Computed values

r²SCAN+rVV10 gives the reaction SiH3(g) + H* → SiH4(g) (abstraction by a radical) at a surface Si atom on H-covered 4H-SiC(11-20) (1.07 nm² cell) a transition-state interatomic distance of the Si–H bond made in the reaction of 1.76 angstrom, a transition-state interatomic distance of the Si–H bond broken in the reaction of 1.76 angstrom and a lower-bound estimate of the transition structure's imaginary frequency of 743 cm-1.
r²SCAN+rVV10 predicts that the reaction SiH2I2 → SiHI2* + H* on bare copper(111) (0.88 nm² cell) has a Si–H separation at the saddle point for the bond that breaks of 1.86 angstrom and a lower bound on the imaginary frequency along the reaction coordinate at the transition state of 423 cm-1.
r²SCAN+rVV10 predicts that the etch step (*Si)SiH(OH)2 → *SiH + Si(OH)2(g) (Si(OH)2 leaving) on H-terminated Si(111) with one H per top-layer Si atom (1.15 nm² cell) has a r(Si-H) at the TS, bond formed of 1.70 angstrom, a silicon-hydrogen distance in the transition-state geometry, for the bond that breaks of 1.79 angstrom, a r‡(Si-Si), bond cleaved in the reaction of 2.34 angstrom and a lower-bound estimate of the imaginary harmonic frequency at the transition state of 266 cm-1.
r²SCAN+rVV10 predicts that the reaction C3H9Si* + H2 → C3H10Si + H* at a full inhibitor layer of (dimethylamino)trimethylsilane (bound by SiMe3(NMe2) + H* → SiC3H9* + C2H7N; 2.5 per nm²) on a-HfO$_{2}$ (6.7 OH/nm²) (1.19 nm² cell) (remark: one patch of a glass that a learned potential made) has a d$_{TS}$(Si–H) of the bond formed in the reaction of 1.78 angstrom, a d$_{TS}$(H–O) of the bond formed in the reaction of 1.06 angstrom, a transition-state distance of the cleaved H-H bond of 1.25 angstrom, a Si–O separation at the saddle point for the bond that breaks of 1.84 angstrom and a lower bound on the imaginary frequency along the reaction coordinate at the transition state of 546 cm-1.
r²SCAN+rVV10 predicts that the reaction SiH3* → SiH2* + H* (further dissociation; following SiH4 → SiH3* + H*; the grafted Si is bonded to three Rh of the surface) on clean (111) surface of Rh (0.99 nm² cell) (remark: a ligand had already left the adsorbed group, unlike in the equation; r2SCAN+rVV10's magnetism here may be an artefact; the starting fragment isn't quite the equation's) has a transition-state interatomic distance of the Si–H bond broken in the reaction of 2.24 angstrom and a lower-bound estimate of the transition structure's imaginary frequency of 253 cm-1.